Computed values

F-terminated m-HfO$_{2}$($\bar{1}$11) (18.3 F nm⁻²), reaction Hf* + 4 F* + 2 Sn(acac)2(g) → Hf vacancy + HfF2(acac)2(g) + 2 SnF(acac)(g) at a top Hf atom (originally bonded to already come out onto the surface, 6.3 Å from its site, and has 6 F), with surface reconstruction, 1.31 nm² surface cell by HSE06-D3(BJ)//r²SCAN+rVV10 (remark: r2SCAN+rVV10 missed its lab check on which materials etch; the surface has many rebuilt forms, and lower ones may exist; the surface is metastable, as it has a lower form) => overall reaction energy per atom removed 1.63 eV